* Ho2SiO4Se in Pbcm: DFT-r2SCAN hole mass (along b) 0.32 m_e, hole mass (along c) 19 m_e, hole mass (along a) 19 m_e
* KCmGeS4 in P2_1: r2SCAN+rVV10 hole mass (along b) 0.35 m_e, hole mass (at 6° from a) 4.4 m_e, hole mass (at 6° from the normal to the ab plane) 23 m_e
* Bi2Fr3Cl9 in P-3m1: r2SCAN+rVV10 hole mass (in the ab plane) 2.9 m_e, hole mass (along c) 0.70 m_e
* NaLiIn2Cl4 in P1: r2SCAN+rVV10 hole mass (at 16° from b) 0.20 m_e, hole mass (at 16° from the normal to the bc plane) 0.82 m_e, hole mass (at 19° from the normal to the ab plane) 1.5 m_e
* RhBiSr3O6 in R-3c: DFT-r2SCAN hole mass (in the ab plane) 3.8 m_e, hole mass (along c) 1.4 m_e
* BiAsF8 in P2_1/m: r2SCAN+rVV10 hole mass (along b) 2.8 m_e, hole mass (at 2° from c) 6.1 m_e
* C13H18BF4NO2 in P2_1: r2SCAN+rVV10 hole mass (along b) 5.5 m_e, hole mass (along a) 9.3 m_e
* C22H12S4 in C2/c: r2SCAN+rVV10 hole mass (at 4° from c) 6.9 m_e, hole mass (along b) 9.3 m_e, hole mass (at 4° from the normal to the bc plane) 18 m_e